Calculated properties

formula, space group, case, theory, remark, result
Ga7AlSe8, P3m1, -, r²SCAN+D3(BJ), -, lattice constant a 3.752 angstrom; c 32.26 angstrom
Co1 Cr1 Nb1, Amm2, "neutral Cr vacancy (site 2 of 3), 36-atom cell, from the pure elements", DFT (PBEsol), -, formation energy E_f 2.13 eV
Al3 Ga1 In2 P6, C2, "neutral P vacancy (next to 2 Al and 2 In), 36-atom cell, from the pure elements", hybrid DFT (HSE06), doubtful: it includes the strain energy of another functional's geometry, formation energy E_f 3.38 eV
Al2 P2 Sr1, P63/mmc, "neutral Al antisite on the P site, 40-atom cell", r²SCAN0, "doubtful: the moment doesn't fit the electron count, so bands are partly filled on this k-mesh", theoretical largest gap near E_F 0.217 eV; theoretical occupied-unoccupied gap 0.000 eV; total magnetic moment per cell 1 μ_B; largest single-site spin moment (m_max) 0.086 μ_B
Hg3 S4 Se2 Zn3, Pmm2, "neutral H in an interstitial position, 24-atom cell", DFT (PBEsol), -, theoretical occupied-unoccupied gap 0.000 eV
Hg1 Mg1 Te3 Zn1(010) surface, Cm, 8.9 Å film, SevenNet-0 (machine-learned potential), -, surface energy σ 0.19 J/m2
Ni2 Sr1 Zn3, P6/mmm, -, hybrid DFT (HSE06), -, bulk modulus B 78 GPa
Ca1 Ga1 Ni2(10-10) surface, P63/mmc, 10.6 Å film, DFT (PBEsol), -, surface energy σ 1.76 J/m2
MnNiSn, F-43m, "(110) surface, 10.2 Å film", optB86b-vdW, -, E_vac − E_F 4.45 eV
Au1 Zr1, P4/mmm, -, DFT (PBEsol), -, average volume per atom 19.0 A^3/atom
Al2 Ni2 Pt1 Ru1, P4mm, -, hybrid DFT (HSE06), -, average DOS within approximately ±0.4 eV of the Fermi level 0.572 states/eV per atom
Al1 B1 In1 Sb3(010) surface, Imm2, 4.2 Å film, DFT (r2SCAN), -, electron affinity (EA) 3.89 eV
Ge4 Zr5, P63/mcm, -, optPBE-vdW, -, average DOS within approximately ±0.4 eV of the Fermi level 0.539 states/eV per atom
Ge6 Si5 Sn1, P2, "As-for-Ge substitution (next to 3 Si and 1 Sn), 1 in 12", PET-OMat-S (machine-learned potential), -, substitution energy E_sub 0.18 eV
Bi1 Sb1 Sc2 Te6, Pm, "sheet, 2 layers", HSE06+D3, doubtful, electron affinity (EA) 3.36 eV
Al2 Au1 Ca1, Cmcm, "Pb-for-Al substitution, 1 in 16", DFT (r2SCAN), -, average DOS within approximately ±0.4 eV of the Fermi level 0.279 states/eV per atom